Calculated properties

CaMgSi2O6 (amorphous), reaction Ca-O + NH3 → Ca-NH2 + H-O of one molecule with one Ca-O bond, at one 2.31 Å bond picked for a low transition state and for a low product, with the attacked Ca bonded to 6 O, and the leaving O to 1 Si and 2 Ca at angles of 108° and 132° to the bond by transition-state theory on r2SCAN+rVV10 (remark: not checked against measurements; a learned potential made the glass; other bonds change too; the search is unsure in glasses with a metal; includes the molecule's move from another atom, where it may react more easily; the attacked bond doesn't fully break; no tunnelling or back reaction) -> log10 of the first-order rate constant in s⁻¹ at 400 °C for a molecule adjacent to the bond 5.7, log10 of the first-order rate constant in s⁻¹ at 900 °C for a molecule adjacent to the bond 9.0
amorphous SiBCN network in which 8% of the atoms are hydrogen (simulation cell Si28B24N54C8H10), reaction B-C + HBr → B-Br + H-C of one molecule with one B-C bond, at one 1.57 Å bond picked as typical, with the attacked B bonded to 2 N and 1 C, and the leaving C to 2 B and 2 Si at angles of 108°, 113° and 114° to the bond by transition-state theory on r2SCAN+rVV10 (remark: not checked against measurements; the glass is a bond-switching model; other bonds change too; this glass's gap and easiest reactions may be those of defects; no tunnelling or back reaction) -> log10 of the first-order rate constant in s⁻¹ at 400 °C for a molecule adjacent to the bond 3.3, log10 of the rate in s⁻¹, normalized per bond, at the equilibrium gas loading for 1 bar and 400 °C -22.0, log10 of the first-order rate constant in s⁻¹ at 900 °C for a molecule adjacent to the bond 7.7, log10 of the rate in s⁻¹, normalized per bond, at the equilibrium gas loading for 1 bar and 900 °C -10.3